Calculated properties

1. A-type La2O3, Ge-for-La substitution complexed with a N-for-O substitution (Ge_La–N_O), charge +3, spin 1/2, on the O site with 4 La at a mean 2.39 Å, about C1 symmetry, nucleus: La with 7 O at 2.32 to 2.85 Å and 1 N at 2.86 Å, 2.86 Å from the atom with the most spin: r2SCAN on HSE06 geometries (remark: the isotropic part lacks core polarization) isotropic hyperfine constant a_iso of ¹³⁹La -13.8 MHz, b(¹³⁹La) (A∥ = a_iso + 2b) 3.17 MHz
2. α-Al2O3, La-for-Al substitution complexed with a La-for-Al substitution (La_Al–La_Al), charge +1, spin 1/2, about C1 symmetry, nucleus: La with 10 O at 2.15 to 3.01 Å, part of the defect, 4.11 Å from the atom with the most spin: HSE06 (remark: the isotropic part lacks core polarization) isotropic hyperfine constant a_iso of ¹³⁹La 42.8 MHz, b(¹³⁹La) (A∥ = a_iso + 2b) 52.6 MHz
3. ZrHfO4 (Pc, no. 7), La-for-Hf substitution complexed with a La-for-Zr substitution (La_Hf–La_Zr), polar orthorhombic phase, Hf and Zr in alternate (001) planes, charge -1, spin 1/2, about C1 symmetry, nucleus: La with 8 O at 2.22 to 3.00 Å, part of the defect, 6.36 Å from the atom with the most spin: HSE06 (remark: this charge is never the stable one; the defect's images may have set the spin's place; the isotropic part lacks core polarization) isotropic hyperfine constant a_iso of ¹³⁹La -0.54 MHz, b(¹³⁹La) (A∥ = a_iso + 2b) 0.09 MHz